Calculated properties

Calculations on an excess bromine atom in a-W2N (in one cell, at the most stable site, with nearby atoms W 2.47, W 2.57, W 2.72, N 2.81, W 3.11 Å away) with DFT-r2SCAN (remark: a most stable site has a host atom moved to another place, and a lower one may have been missed; a learned potential made the glass) yield a q_Bader(Br) of -0.52 e, an approximate partial volume of Br of 11.4 Å3 and a maximum host-atom displacement d_max (found for nitrogen) of 2.66 Å.
Calculations on an excess bromine atom in a-Ru50Ta50 (in one cell, at the most stable site, with nearby atoms Ru 2.56, Ta 2.60, Ta 2.66, Ta 2.69, Ru 2.80, Ru 2.84, Ta 2.84, Ta 3.06 Å away) with DFT-r2SCAN (remark: a most stable site has a host atom moved to another place, and a lower one may have been missed; a learned potential made the glass) yield a q_Bader(Br) of -0.73 e, an approximate partial volume of Br of 21.7 Å3 and a maximum host-atom displacement d_max (found for tantalum) of 1.81 Å.
With r2SCAN on r2SCAN+rVV10 geometries, we obtain for a Br atom (in Br2Ti; bonded to Ti; accepting an H bond from O; one of 2 alike) of the adsorbed product of the step O-H* + O-TiBr3* → (O)2TiBr2* + HBr (earlier: TiBr4 binds at O-H and loses Br as HBr) on hydroxylated anatase TiO2(001), with 4.7 terminal OH per nm² (coverage 0.78 per nm²) (remark: the real surface's full reconstruction is left out; the product may have lower forms) a ground-state QTAIM charge of Br of -0.53 e, a q_Bader(Br) with the core hole (hole charge included) of 0.14 e and an adsorbate's uptake of Bader electrons in response to core ionisation (overstates the charge transfer) of 0.26.
Calculations on an extra Br atom in amorphous Ta36Si14N50 (in one cell, at the most stable site, with nearby atoms Ta 2.60, Ta 2.65, Ta 2.75, N 2.82, Ta 2.91, N 2.92, N 2.93, N 2.99 Å away) with DFT-r2SCAN (remark: a most stable site has a host atom moved to another place, and a lower one may have been missed; a learned potential made the glass) yield a q_Bader(Br) of -0.61 e, an approximate partial volume of Br of 21.0 Å3 and a maximum host-atom displacement d_max (found for nitrogen) of 2.57 Å.
Calculations on a bromine interstitial (Br_i) in MoN (Pnma, #62) (alternative low-energy site, Br kicks out a host N atom and occupies its site, coordinated by 6 Mo and 9 N, 0.12 Å from the nearest ideal N position, with host N displaced off-lattice) with DFT-r2SCAN yield a Br Bader charge of -0.63 e and a Bader atomic volume of bromine of 15.0 Å3.
With r2SCAN on r2SCAN+rVV10 geometries, we obtain for a Br atom (in Br3Ti; bonded to Ti, and to Ni of the surface; one of 2 alike) of reacted TiBr4 (split into Br3Ti (on Ni and Si) and Br (on Si)) on bare NiSi(010), in the setting Pnma, whose b is the shortest axis (coverage 0.89 per nm²) (remark: the thin slab distorts; the surface is metastable, as it has a lower form; other products may be lower) a ground-state QTAIM charge of Br of -0.54 e, a q_Bader(Br) with the core hole (hole charge included) of 0.00 e, an adsorbate's uptake of Bader electrons in response to core ionisation (overstates the charge transfer) of 0.67 and a spread of initial-state Br 3d5/2 binding-energy shifts over like sites (maximum minus minimum) of 0.27 eV.